Simulation summary

We ran r2SCAN+rVV10//rev-vdW-DF2 on WOF4 adsorbed on Si-terminated tetragonal WSi2(112) precovered with 18.5 W per nm² (1.24 nm² cell) (remark: the same calculation in rev-vdW-DF2 missed its lab check on clean surfaces; an adsorbed state may be short-lived; it may split as it lands; the layer is metastable; it binds differently on the clean surface) and found that its weakening of adsorption relative to the clean surface (positive if weaker) is -5.74 eV.